Within DFT-PBEsol, Ag7Cu3 (C2/m) is found to have a B0 of 129 GPa.
PbZrN2 (R-3m, No. 166) was studied in PET-OMAD-S (machine-learned potential), where its B0 equals 151 GPa.